Computed values

Q: What does r²SCAN+D3(BJ) give for NbWSe$_3$Te (P3m1, #156) (-1% uniaxial strain parallel to [1$\bar{1}$00])?
A: The lattice constant a is 3.415 Å, the lattice constant c is 13.15 Å, the density is 7.970 g/cm³, the mean distance to the nearest neighbour is 2.589 Å, the shortest distance from W to its first shell of neighbours is 2.538 Å and the longest distance from W to its first shell of neighbours is 2.718 Å.